Simulation summary

We ran PET-OMAD-S (machine-learned potential) on V(Sn)^× (site 2 of 3) in triclinic Sn3SbBi3 (P-1, No. 2) (28-atom supercell, referenced to the pure elements) and found that its formation enthalpy is 0.66 eV.
We ran BLYP on Li substituting for Cu in Ir7Cu (Fm-3m) (1 in 4) and found that its near-Fermi-level density of states (DOS, window half-width ≈ 0.4 eV) is 1.091 states/eV per atom.
We ran v2-sregTM on CdTe (Pnma) and found that its computed energy gap is 1.22 eV. In the lab, CdTe (zincblende, F-43m) shows a band gap of 1.43 eV (298 K).
We ran PBEsol on L12 SnPt3 (Pm-3m, No. 221) and found that its near-Fermi-level density of states (DOS, window half-width ≈ 0.4 eV) is 0.335 states/eV per atom.
When a neutral Ca-on-Pd antisite (site 2 of 4) in CaMg2Pd9 (P4/mmm) (24-atom cell, from the pure elements) is calculated with OFR2 (remark: doubtful: it includes the strain energy of another functional's geometry), the formation enthalpy is -0.64 eV.
When the (010) orthorhombic ordered Hg0.5Zn0.5S surface (Pmc21, No. 26) (13.8 Å slab) is calculated with HSEsol, the ionization potential (IP) is 6.31 eV.
When Te(Bi)^× (site 3 of 4) in monoclinic ordered Bi2S1.5Te1.5 (Cm, No. 8) (30-atom supercell, referenced to the pure elements) is calculated with rev-vdW-DF2, the formation enthalpy is 1.63 eV.
When Cu(Ir) (site 1 of 3) in orthorhombic Ir4ScLa2Sb3 (C222, No. 21) (site fraction 1/12) is calculated with r²SCAN, the near-Fermi-level density of states (DOS, window half-width ≈ 0.4 eV) is 0.565 states/eV per atom.
We ran LDA on the (010) monoclinic PdAg2F4 surface (P21/c, No. 14) (4.4 Å slab) and found that its ionization potential (IP) is 7.03 eV.
When monoclinic ordered Hf0.8Ti0.2S0.2Se1.8 (Cm, No. 8) is calculated with r²SCAN+rVV10, the formation energy per atom is -1.52 eV/atom.
When the (001) orthorhombic InPd2 surface (Pnma, No. 62) (16.5 Å slab) is calculated with HSE12s (remark: doubtful: it includes the strain energy of another functional's geometry), the specific surface energy is 1.26 J m-2.
When V(Al)^× (site 1 of 2) in orthorhombic ordered Al2Zr0.5Ti0.5O5 (Amm2, No. 38) (periodic cell with 48 atoms) is calculated with rVV10 (remark: doubtful), the computed largest gap near E_F is 2.610 eV.
When V(O)^× in cubic ZnN2O6 (Pa-3, No. 205) (36-atom supercell, referenced to the pure elements) is calculated with PBEsol+D3(BJ) (remark: doubtful: it includes the strain energy of another functional's geometry), the formation enthalpy is 1.57 eV.
When Ir(Ga)^× (11-fold site) in tetragonal Ga5IrZr (P4/mmm, No. 123) (periodic cell with 28 atoms) is calculated with mBEEF, the near-Fermi-level density of states (DOS, window half-width ≈ 0.4 eV) is 0.331 states/eV per atom.
When V(Cu)^× (site 1 of 2) in hexagonal AlCu6Mg (P-6m2, No. 187) (24-atom supercell, referenced to the pure elements) is calculated with PBEsol, the formation enthalpy is 0.89 eV.
We ran PET-OMAD-S (machine-learned potential) on the (110) tetragonal AgAuScY surface (P4mm, No. 99) (7.3 Å slab) and found that its specific surface energy is 1.04 J m-2.
When the (10-10) rhombohedral Al4NiLaGe2 surface (R-3m, No. 166) (3.6 Å slab) is calculated with r²SCAN, the average distance from each atom to its closest neighbor is 2.461 Å, the slab thickness between the outermost nuclei is 4.656 Å and the minimum distance between any two atoms is 2.286 Å.
When F(i)^× in rhombohedral ordered In0.75Ga0.25As (R3m, No. 160) (periodic cell with 48 atoms) is calculated with r²SCAN+SOC, the computed energy gap between occupied and unoccupied states is 0.000 eV.
We ran HISS on the (110) monoclinic AgP3O8 surface (C2/m, No. 12) (4.1 Å slab) and found that its ionization potential (IP) is 8.75 eV.
We ran WC on a thin film exposing the (110) face of IrW (t_film ≈ 8 Å, surface ∥ parent {100}_cubic) and found that its near-Fermi-level density of states (DOS, window half-width ≈ 0.2 eV) is 0.914 states/eV per atom.
We ran PBEsol+DMFT on RuCo2Ni2 (C2/m) and found that its largest persistent d-electron local moment in the paramagnet is 0.711 Bohr magnetons, its largest instantaneous d-shell magnetic moment is 1.607 Bohr magnetons and its effective mass enhancement is 1.935.
We ran SevenNet-0+D3(BJ) (machine-learned potential) on Cu(Se)^× in tetragonal Cu2Sr2SSeF2 (P4mm, No. 99) (32-atom supercell, referenced to the pure elements) and found that its formation enthalpy is 3.47 eV.
When Ti6Ga2C (Fm-3m) is calculated with HSE06, the near-Fermi-level density of states (DOS, window half-width ≈ 0.2 eV) is 0.662 states/eV per atom, the spin polarization ratio near the Fermi energy is -13.77 % and the largest atomic spin magnetic moment is 0.295 Bohr magnetons.
We ran HSE06 on monoclinic ordered BaNiSi1.5Ge0.5 (Pm, No. 6) and found that its computed energy gap is 0.00 eV.